Computed values

crystal & space group & system & theory & remark & principal ¹⁸¹Ta hyperfine value (smallest in size) [MHz] & principal ¹⁸¹Ta hyperfine value (middle in size) [MHz] & principal ¹⁸¹Ta hyperfine value (largest in size) [MHz] \\
\hline
HfZrO4 & Pc & Ga on Hf's site next to Ta on Hf's site, polar orthorhombic phase, Hf and Zr in alternate (001) planes, charge +1, spin 1/2, about C1 symmetry, nucleus: Ta with 7 O at 1.92 to 2.27 Å, part of the defect, 4.22 Å from the atom with the most spin & HSE06 & transition-metal guests' couplings missed their lab check; a lower, rearranged state exists; the PAW potential made test molecules' isotropic parts too large; the isotropic part lacks core polarization; in a test radical the isotropic part was over 25% off the all-electron value & -0.16 & -0.36 & 0.92 \\